First-principles data

## Tl₅PaTe₅ [C2/m, monoclinic]
r2SCAN+rVV10 results
shortest Pa–Te bond length: 2.94 angstrom
shortest Tl–Te bond length: 3.26 angstrom

## simple cubic bismuth [Pm-3m, cubic]
r2SCAN+rVV10 results
Bi–Bi nearest-neighbor distance: 3.24 angstrom

## PbYb2Se4 [Pnma]
r2SCAN+rVV10 results
shortest Yb–Se bond length: 2.79 angstrom
shortest Pb–Se bond length: 3.02 angstrom

## Ba₃In₂Al₃ [P6₃/mmc, hexagonal]
DFT (r2SCAN) results
Al–Al nearest-neighbor distance: 2.78 angstrom
shortest In–Al bond length: 2.87 angstrom
shortest Ba–In bond length: 3.56 angstrom

## CaIr₂Ga₂ [I4/mmm, tetragonal]
DFT (r2SCAN) results
shortest Ir–Ga bond length: 2.45 angstrom
shortest Ca–Ga bond length: 3.28 angstrom

## TlAgBeF4 [P21/m]
DFT (r2SCAN) results
shortest Be–F bond length: 1.55 angstrom
shortest Ag–F bond length: 2.35 angstrom
shortest Tl–F bond length: 2.70 angstrom

## Ga₂BiAs [P-4m2, tetragonal]
r2SCAN+rVV10 results
shortest Ga–As bond length: 2.51 angstrom
shortest Ga–Bi bond length: 2.68 angstrom

## YRu2Ga3 [Cmcm]
DFT (r2SCAN) results
shortest Ru–Ga bond length: 2.46 angstrom
shortest Y–Ga bond length: 2.94 angstrom

## Sc₂MnAlC [P4/mmm, tetragonal]
DFT (r2SCAN) results
shortest Mn–C bond length: 1.98 angstrom
shortest Sc–C bond length: 2.25 angstrom
shortest Sc–Al bond length: 3.00 angstrom

## Hf₂In₃ [Fdd2, orthorhombic]
DFT (r2SCAN) results
shortest Hf–In bond length: 2.94 angstrom
In–In nearest-neighbor distance: 3.00 angstrom

## ZrSeS [P6₃mc, hexagonal]
r2SCAN+rVV10 results
shortest Zr–S bond length: 2.56 angstrom
shortest Zr–Se bond length: 2.70 angstrom

## SrScPt₂Ga₄ [Amm2, orthorhombic]
DFT (r2SCAN) results
Ga–Ga nearest-neighbor distance: 2.56 angstrom
shortest Pt–Ga bond length: 2.59 angstrom
shortest Sr–Pt bond length: 2.90 angstrom
shortest Sc–Pt bond length: 2.91 angstrom